DFT results

crystal & case & theory & remark & saddle-point energy with respect to the gaseous reactant [eV] \\
\hline
CH$_{3}$CH(CH$_{3}$)OH* → CH$_{3}$CH(CH$_{3}$)O* + H* on Ru(0001) precovered with 5.9 CH$_{3}$/nm² & lateral cell area: 1.02 nm² & optB88-vdW//rev-vdW-DF2 & the same calculation in rev-vdW-DF2 missed its lab check on clean surfaces' barriers; any barrier to entering the layer is left out & -0.23 \\